* Nb6FeRh (space group Pm-3), (221) surface: r²SCAN work function Φ 3.70 eV
* anticotunnite magnesium silicide(001) slab: r²SCAN work function Φ 3.66 eV
* YRhGa(210) slab (space group Pnma, No. 62): r²SCAN work function Φ 3.62 eV
* pentacopper silicide(101̄0) slab (space group P6̄2m, No. 189): r²SCAN+rVV10 work function Φ 4.76 eV
* NbSi (space group Immm), (101) surface: r²SCAN work function Φ 3.70 eV
* Hf₅GaSn₃(101̄0) slab (space group P6₃/mcm, No. 193): r²SCAN work function Φ 4.40 eV
* HoSc₂Fe₉(011̄2) slab (space group R3̄m, No. 166): r²SCAN work function Φ 3.77 eV
* Mn2CoAl2B2 (space group Cmmm), (111) surface: r²SCAN work function Φ 4.78 eV
* Ti2In4N (space group P-3m1), (0001) surface: r²SCAN work function Φ 3.90 eV
* PtN2 (space group Pa-3), (100) surface: r²SCAN+rVV10 work function Φ 4.92 eV
* Ta₄NiB(112) slab (space group P4/mcc, No. 124), ISPIN = 1: r²SCAN work function Φ 4.06 eV
* RbPt₄Ge₄(110) slab (space group I4/m, No. 87): r²SCAN work function Φ 2.60 eV
* ZrCoBC(111) slab (space group P4/nmm, No. 129): r²SCAN work function Φ 4.23 eV
* Li₂Sc₃Pt₃(101̄2) slab (space group P6₃/mcm, No. 193): r²SCAN work function Φ 3.49 eV
* TaRuPd₂(221) slab (space group P4/mmm, No. 123): r²SCAN work function Φ 4.61 eV
* La5Pb3 (space group P63/mcm), (11-22) surface: r²SCAN work function Φ 3.08 eV
* LiNb2O5 (space group Cmcm), (100) surface: r²SCAN work function Φ 3.74 eV
* Th₃Ni₃Sn₄(110) slab (space group I4̄3d, No. 220), ISPIN = 1: r²SCAN work function Φ 3.85 eV
* TbFe₂Al(112̄4) slab (space group P3̄m1, No. 164): r²SCAN work function Φ 3.64 eV
* NaCl-type gadolinium monoxide(311) slab: r²SCAN work function Φ 3.05 eV
* MgHg₂(110) slab (space group I4/mmm, No. 139): r²SCAN work function Φ 3.95 eV
* PdAuPb(041) slab (space group Cmcm, No. 63): r²SCAN work function Φ 4.33 eV
* LaGa₂Al₂(114) slab (space group I4/mmm, No. 139): r²SCAN work function Φ 3.63 eV
* V6PdGa (space group Pm-3), (111) surface: r²SCAN work function Φ 4.00 eV